First-principles data

Calculations on GeTe in R3m (polar rhombohedral structure, in tension along [10-1-1], other stresses relaxed) with r²SCAN yield a d<sub>min</sub>(Ge–Te) at peak stress (neighbor pairs of the unstrained lattice) of 2.79 Å and a max. Ge-Te interatomic distance at max. stress (zero-strain neighbor list) of 3.66 Å.